With DFT (PBEsol), we obtain for cubic Mn<sub>2</sub>IrGe (F-43m) a DOS near E<sub>F</sub> (about ±0.4 eV) of 0.706 states/eV per atom, a spin polarization around the Fermi energy of 79.80 % and a largest atomic spin magnetic moment of 2.880 μ_B.
With RPBE, we obtain for the (001) surface of LiI (Fm-3m) (5.9 Å film) a theoretical VBM–CBM gap of 4.7 eV. Experiment gives bulk LiI (NaCl structure, Fm-3m) a band gap of 6.1 eV.
With vdW-DF2, we obtain for a sheet of δ-GaSe (P63mc) (1 layer) an electron affinity χ of 3.9 eV. In experiments on GaSe (phase not stated), the electron affinity is 3.35 eV.
With PBE+D3(BJ), we obtain for a 2D sheet of monoclinic ZnPS<sub>3</sub> (C2/m) (number of layers: 2) a cleaving energy of 0.3 J/m².